According to LAK on r²SCAN geometries, an O atom (neighbours Ga at 1.84 Å (which has 4 O), Ga at 1.85 Å (4 O), Zn at 2.06 Å (5 O); H at 2.27 Å; 2.27 Å from the defect) at an O vacancy holding one H (charge -1; as H on metal; the missing O was bonded to 3 In; nearest metals In at 1.9 Å, In at 1.9 Å, In at 2.0 Å, Zn at 2.9 Å and Ga at 3.5 Å) in a-InGaZnO4 cooled at a rate of 3 × 10¹² K/s (remark: such values missed their lab check; a learned potential made the glass; metals trap two of the electrons, and in HSE06 such forms are almost never as stable as charge +1; includes a lasting rearrangement of the glass) has a NQCC C_Q for ¹⁷O of -3.45 MHz and a quadrupolar asymmetry of 0.67.